First-principles data

At the DFT (r2SCAN) level, barium monosulfide [P6_3/mmc] shows a ΔE_f of -2.36 eV/atom. In the lab, BaS (Fm-3m) shows a formation enthalpy of -465 kJ/mol (293 K).
According to B3LYP, K1 N2 Nb1 [I-42d] has a calculated smallest direct band-gap energy E_g,dir of 3.58 eV and a theoretical density of 3.52 g/cm3.
At the r2SCAN, for the best-conducting or the mean polarisation level, Ca2Mg3Al [P63/mmc] shows a lowest plasmon energy (best-conducting or mean polarization) of 10.79 eV.
According to PBEsol with the coupling to phonons, Sc2InC [R-3m] has a Sommerfeld coefficient of 5.84 mJ/(mol K²).
According to r2SCAN, of the electrons alone, at long wavelengths, Li4(BH4)Cl3 [P63cm] has an index of refraction of 1.556 and a birefringence δ of 0.008.
According to DFT (PBEsol), B5 C1 Ca1 [P4mm] has a ΔE_f of -0.24 eV/atom.
At the r2SCAN+D4 level, Ga1 Se2 [P2_1] shows a volume of 27.1 A^3/atom.
At the DFT (r2SCAN) level, dilithium peroxide [P-1] shows a theoretical density of 2.30 g/cm3, an energy above the convex hull of competing phases of 33 meV/atom and a cohesive energy of the solid of 3.70 eV/atom. Experimentally, Li2O2 (hexagonal, P63/mmc) has a density of 2.31 g/cm³ (298 K).
At the DFT (PBEsol) level, B4 Nb1 Ta1 [P6/mmm] shows a phonon-limited resistivity along the most conductive direction at 300 K of 9.14 μΩ cm, a resistivity anisotropy ρ_max/ρ_min of 1.02, a Ziman resistivity ρ_e-ph at T = 77 K of 0.98 μΩ cm, a temperature coefficient of the phonon-limited resistivity at 300 K of 0.44 % per K, a τ_Drude(300 K) of 7.1 fs and a Drude plasma frequency ω_p from PBEsol of 8.64 eV.
At the DFT (r2SCAN) level, O6 Rb1 Sc1 Se2 [P6_3mc] shows a ΔE_f of -1.89 eV/atom.
At the DFT (r2SCAN) level, N4 W1 Zn3 [Pmn2_1] shows a calculated smallest direct band-gap energy E_g,dir of 3.19 eV.
According to DFT (r2SCAN), delafossite YCuO2 [R-3m] (temperature: 300) has a maximum directional lattice thermal conductivity at 300 K from the Boltzmann transport equation with r2SCAN of 22.29 W/m-K, an average LTC at 300 K excluding isotope scattering, from r2SCAN Boltzmann transport calculations of 19.88 W/m-K, a proportion of heat-carrying phonon scattering due to four-phonon interactions in an r2SCAN BTE calculation at 300 K of 18 % and a phonon mean free path at 50% cumulative lattice thermal conductivity at 300 K (BTE, r2SCAN) of 129.0 nm.
According to r2SCAN+rVV10, Bi1 In1 Li2 Te4 [I-42m] has a theoretical density of 5.63 g/cm3, an energy above the convex hull of competing phases of 131 meV/atom and a cohesive energy of the solid of 2.85 eV/atom.
According to r2SCAN, of the electrons alone, Rb2 Se3 Zr1 [Cmcm] has an index of refraction of 2.139 and a birefringence δ of 0.475.
According to r2SCAN+rVV10, Br1 Cl2 Ge1 Tl1 [Cm] has a net magnetization of 0.00 μB per atom.
At the hybrid DFT (HSE06) level, Al1 Li1 N3 Sb1 [P2_1] shows a calculated smallest direct band-gap energy E_g,dir of 3.35 eV.
At the DFT (r2SCAN) level, Cl1 Ni1 Po2 [R-3m] shows a theoretical density of 8.50 g/cm3, an energy above the convex hull of competing phases of 75 meV/atom, a cohesive energy of the solid of 2.94 eV/atom and a N(E_F) of 0.35 per eV per atom.
At the r2SCAN+rVV10 level, TcSO6F [P21/c] shows a calculated band-gap energy of 3.27 eV.
At the DFT (r2SCAN) level, Hg2 Se4 Sn1 [I-42m] shows a theoretical density of 6.61 g/cm3, an energy above the convex hull of competing phases of 9 meV/atom and a cohesive energy of the solid of 2.36 eV/atom. In experiments on Hg2 Se4 Sn1 (thiogallate (defect chalcopyrite), I-4), the density is 7.03 g/cm³.
At the DFT (r2SCAN) level, Cs1 P2 Pt4 [Cmmm] shows a theoretical density of 11.14 g/cm3, an energy above the convex hull of competing phases of 1 meV/atom, a cohesive energy of the solid of 4.87 eV/atom and a N(E_F) of 0.27 per eV per atom.
At the DFT (r2SCAN) level, rhombohedral sodium hexafluoroarsenate(V) shows an ε(0) of 3.6.
According to DFT (r2SCAN), Ca1 Cu1 Ge1 [P6_3/mmc] has a net magnetization of 0.11 μB per atom.
According to PBEsol, quasi-harmonic to first order, Ba1 Pb1 Sn1 [P3m1] has an α_L (directional mean, 300 K, PBEsol) of 15.2 ×10⁻⁶ K⁻¹, a mean linear CTE (300–1000 K, PBEsol) of 15.4 ×10⁻⁶ K⁻¹ and a mode-averaged Grüneisen parameter at 300 K calculated with the PBEsol functional of 1.33.
At the r2SCAN+rVV10 level, potassium hexahydridoplatinate(IV) [Fm-3m] shows a pressure dependence of the mean index of refraction d⟨n⟩/dP of 21.40 10⁻³ per GPa, a maximum stress-optic constant C of 7.53 per TPa, a maximum acousto-optical figure of merit n⁶p²/(ρv³) for longitudinal sound waves of 10.46 10⁻¹⁵ s³/kg and a maximum Brillouin figure of merit n⁷p²/(ρv) of 114 10⁻⁹ m² s/kg.